| Compound | Symmetry | System | Theory | Cell volume per atom [A^3/atom] |
|---|---|---|---|---|
| RbSc5Te8 | C2/m | +2% uniaxial strain along [100] | MACE-MPA-0+D3(BJ) (machine-learned potential) | 30.5 |
| Rh4Co5Ni | P-6m2 | +3% uniaxial strain along [11-20] | PET-OMat-S (machine-learned potential) | 12.5 |
| Pt3PdLa4Si4 | Cc | - | PBEsol | 21.6 |
| Ce2O2Cl5 | Cmmm | -1.5% (010) biaxial strain | MS0 | 26.4 |
| Pb5Si8C | R3m | - | PBEsol | 21.9 |
| FeLaMg2Ba | P4/mmm | P4/mmm-type ordering | r2SCAN | 28.3 |
| TiSnBr6 | C2/m | - | r2SCAN+D3(BJ) | 30.7 |
| RhCdCl6 | R-3 | - | SevenNet-0 (machine-learned potential) | 24.1 |